Computed values

When B-doped AlN (P63mc, 2.78% of Al sites substituted, 1.3×10²¹ cm⁻³) (periodic array of neutral dopants, at the undoped r2SCAN lattice, no spin-orbit coupling) is calculated with TASK on r²SCAN geometries (remark: the same calculation in HSE06 missed its lab check), the calculated bandgap shift upon doping, measured between the host-like band edges is -0.156 eV.